{"compound": "TiSi", "space_group": "Cmmm", "system": "(010) surface, 4.1 Å film", "method": "revPBE", "DOS within ~0.2 eV of E_F [states/eV per atom]": 0.521}
{"compound": "TaNbC2", "space_group": "P-6m2", "system": "(11-20) surface, 7.5 Å film", "method": "r²SCAN", "DOS within ~0.2 eV of E_F [states/eV per atom]": 0.361}
{"compound": "NiSb2", "space_group": "Pnnm", "system": "(010) surface, 15.7 Å film", "method": "DFT-LDA", "DOS within ~0.2 eV of E_F [states/eV per atom]": 0.491}
{"compound": "rock-salt ZrN", "space_group": "Fm-3m", "system": "(110) surface, 11.4 Å film", "method": "GGA-PBEsol", "DOS within ~0.2 eV of E_F [states/eV per atom]": 0.388}